Calculated properties

compound & symmetry & theory & result \\
\hline
Cs2TcOBr5 & I4mm & r2SCAN + spin-orbit coupling & valence spin splitting 0.00 meV; conduction spin splitting 0.00 meV \\
Sn3Sr3Zn2 & No. 63 & r²SCAN & states at Fermi level with spin-orbit coupling 0.08 per eV per atom \\
ZrZn5 & P6/mmm & r²SCAN & nearest neighbours (Zn–Zn) 2.51 Å; nearest neighbours (Zr–Zn) 2.96 Å \\
BCa2Pt6 & No. 225 & r²SCAN & states at the Fermi level per eV per atom of its element (Ca 3d) 0.10; states at the Fermi level per eV per atom of its element (Pt 5d) 0.53; states at the Fermi level per eV per atom of its element (B 2p) 0.12 \\
NbPoRb3Se3 & No. 160 & r2SCAN+rVV10 shifted to the HSE06 gap & refractive index at 589 nm (across c) 2.52; refractive index at 589 nm (along c) 2.62 \\
AgCaPdSr & No. 38 & r²SCAN & reflectance (450 nm) 49 %; reflectance (550 nm) 58 %; reflectance (633 nm) 62 %; reflectance (650 nm) 62 % \\
CrI2·2H2O & No. 12 & r2SCAN+U+rVV10 & field gradient Vzz (I) -12.7 ×10²¹ V/m²; field gradient's asymmetry (I) 0.21; quadrupole coupling size (I) 212 MHz; highest NQR line (I) 63.0 MHz \\
O9Rb2V4 & No. 84 & r2SCAN+U & density 3.61 g/cm³ \\